DFT results

compound, symmetry, system, method, computed bandgap energy [eV], experimental value
CoFe5Mn2Hf4, No. 12, -, HSE06 hybrid DFT, 0.00, -
ordered Ba0.5Sr0.5Al, No. 63, "(110)-oriented surface, 4.4 Å film", DFT-LDA, 0.00, -
CeTi2O6, P-31m, -, MGGAC, 1.93, CeTi2O6 (C2/m): band gap = 2.7 eV
PdRh, -, "slab cut parallel to the (11-20) plane, about 10 Å thick, with Li for the outermost Pd", HSE06 hybrid DFT, 0.00, -